Calculated properties

monoclinic MnTaO₄ (111̄) (P2/c), O termination above O, O and MnTa, from the bulk band edges by r2SCAN+U => electron affinity 5.3 eV
monoclinic Na₃YBr₆ (010) (P2₁/c), a half layer of Br termination above a half layer of Br, Na, Br, NaY, Br, Na, 2 Br, 2 Br and Na, from the bulk band edges by r2SCAN+rVV10 => electron affinity 2.6 eV
trigonal Ba₃P₆O₆N₈ (101̄0) (P3̄), P termination above O, from the bulk band edges by r2SCAN meta-GGA => electron affinity 0.0 eV
alpha-Zn₂V₂O₇ (001), Zn termination above O, from the bulk band edges by r2SCAN meta-GGA => electron affinity 4.2 eV
orthorhombic BaAgScSe₂S (001) (Cmcm), a half layer of BaAgS termination above Se, from the bulk band edges by HSE06 hybrid DFT => electron affinity 2.6 eV
tetragonal CaCoN (100) (P4₂/mmc), Ca₂N termination above Co₂N, from the bulk band edges by r2SCAN meta-GGA => electron affinity 2.8 eV
monoclinic YAsP₄ (010) (P2₁/m), P termination above P and P, from the bulk band edges by r2SCAN meta-GGA => electron affinity 5.2 eV
monoclinic TaVO₄ (010) (C2/m), a half layer of TaVO₄ termination above TaVO₄, from the bulk band edges by r2SCAN+U => electron affinity 3.5 eV
tetragonal LaCuOS (100) (P4/nmm), LaCuOS termination above LaCuOS, from the bulk band edges by HSE06 hybrid DFT => electron affinity 1.4 eV
rhombohedral Sr₃CaMnO₆ (011̄2) (R3̄c), a half layer of SrCa termination above O, from the bulk band edges by HSE06 hybrid DFT => electron affinity -0.8 eV
Sr3Al3Ge2SbO14 (P321), (10-10) surface, ending in O over Sr, from the bulk band edges by r2SCAN meta-GGA => electron affinity 3.1 eV
orthorhombic IrF₄ (010) (Fdd2), a half layer of F termination above a half layer of F and Ir, from the bulk band edges by r2SCAN meta-GGA => electron affinity 7.9 eV
scheelite YNbO₄ (001), 2 O termination above YNb, from the bulk band edges by r2SCAN meta-GGA => electron affinity 3.4 eV
CuScW2O8 (P-1), (010) surface, ending in half a plane of Cu over O, from the bulk band edges by r2SCAN meta-GGA => electron affinity 4.6 eV
bridgmanite (MgSiO₃) (Pnma), (001) surface, 2 O termination above O, from the bulk band edges by HSE06 hybrid DFT => electron affinity 0.4 eV
La3NiAlS7 (P63), (11-20) surface, ending in La over La, from the bulk band edges by r2SCAN meta-GGA => electron affinity 2.5 eV
β-BaMo₂TeO₉ (100), O (out of 3 O) termination above 2 O (out of 3 O) and Mo₂O, from the bulk band edges by r2SCAN meta-GGA => electron affinity 5.3 eV
monoclinic C₁₂H₆KN₄O₂S (001) (P2₁/m), H termination above H and C, from the bulk band edges by HSE06 hybrid DFT => electron affinity 3.1 eV
orthorhombic OsBr₄ (001) (Pbca), 2 Br termination above Os, from the bulk band edges by HSE06 hybrid DFT => electron affinity 5.8 eV
tetragonal Pr₂O₂Te (101) (I4/mmm), Pr termination above O, from the bulk band edges by r2SCAN meta-GGA (remark: 4f levels left out) => electron affinity 0.9 eV
orthorhombic Gd₄GeO₈ (100) (Pnma), 2 O termination above Gd and Ge, from the bulk band edges by r2SCAN meta-GGA => electron affinity 1.9 eV
trigonal TbCrTeO₆ (101̄0) (P3̄1c), Cr (out of CrTe) termination above a half layer of O, a half layer of O, Te (out of CrTe) and Tb₂O₄, from the bulk band edges by HSE06 hybrid DFT (remark: 4f levels left out) => electron affinity 2.3 eV
orthorhombic CaLaFe₂O₆ (100) (Pmn2₁), 2 O termination above 2 Fe, from the bulk band edges by r2SCAN meta-GGA => electron affinity 5.1 eV
cubic Rb₂KFeF₆ (100) (Fm3̄m), KFeF₄ termination above F, from the bulk band edges by r2SCAN+U => electron affinity 2.7 eV